Computed values

According to r2SCAN+rVV10, P4/nmm Ba2OTe (001) on a P3221 silica (10-11) substrate, coincidence cell 2 has a shortest distance across of 2.36 Å.

At the r2SCAN+rVV10 level, Fm-3m iridium (110) on a P42/mnm tin dioxide (110) substrate, coincidence cell 2 (remark: this method failed a lab check: work of separation) shows a work of separation of 2.00 J/m².